Calculated properties

| Formula | Space group | Case | Theory | Remark | Result |
|---|---|---|---|---|---|
| L21 Au<sub>2</sub>CeIn | - | - | r²SCAN | doubtful | Fermi velocity averaged over the Fermi surface 4.881 10⁵ m/s |
| Co<sub>2</sub>NiW | P4/mmm, No. 123 | +2.4% strain applied along the [001] axis | r2SCAN+rVV10 | - | Fermi velocity averaged over the Fermi surface 2.487 10⁵ m/s |
| AlBiGaN | P3m1, No. 156 | - | GGA-PBEsol | doubtful | Fermi velocity averaged over the Fermi surface 7.879 10⁵ m/s |
| BiIn | P-6m2, No. 187 | +1% strain applied along the [0001] axis | WC | - | Fermi velocity averaged over the Fermi surface 9.364 10⁵ m/s |
| CuInSTe | R3m, No. 160 | - | PBEsol+SOC | doubtful | Fermi velocity averaged over the Fermi surface 3.333 10⁵ m/s |
| NiAs-type ScTe | P6<sub>3</sub>/mmc, No. 194 | under biaxial strain of -1.5% in the (10-10) plane, other dimensions fixed | GGA-PBEsol | doubtful | Fermi velocity averaged over the Fermi surface 3.230 10⁵ m/s |
| AlCuPtRu | F-43m, No. 216 | - | GGA-PBEsol | - | Fermi velocity averaged over the Fermi surface 2.545 10⁵ m/s; electron spin polarization in an energy window around E<sub>F</sub> -12.47 % |
| AlNi<sub>3</sub> | Cmmm, No. 65 | - | HSE | doubtful | Fermi velocity averaged over the Fermi surface 3.959 10⁵ m/s |
| AsSe2 | P-3m1 | - | HSE | doubtful | Fermi velocity averaged over the Fermi surface 8.706 10⁵ m/s |
| V2MoNi | P4/mmm | at 3 GPa | WC | doubtful | Fermi velocity averaged over the Fermi surface 2.431 10⁵ m/s |
| HgTe | P6<sub>3</sub>/mmc, No. 194 | under 4 GPa pressure | AM05 | - | Fermi velocity averaged over the Fermi surface 3.877 10⁵ m/s |
| BaSrIrMg | R3m | - | HSE | doubtful | Fermi velocity averaged over the Fermi surface 4.262 10⁵ m/s |
| BaIrLa<sub>2</sub> | R-3m, No. 166 | under biaxial strain of +0.5% in the (0001) plane | HSE | doubtful | Fermi velocity averaged over the Fermi surface 3.529 10⁵ m/s |
| B11 AgTi | - | +1.6% strain applied along the [110] axis | LAK | doubtful | Fermi velocity averaged over the Fermi surface 4.549 10⁵ m/s |
| AsSbZn | P3m1, No. 156 | - | GGA-PBEsol | doubtful | Fermi velocity averaged over the Fermi surface 9.346 10⁵ m/s |
| B2 InPd | - | under biaxial strain of +3% in the (111) plane | WC | doubtful | Fermi velocity averaged over the Fermi surface 9.443 10⁵ m/s |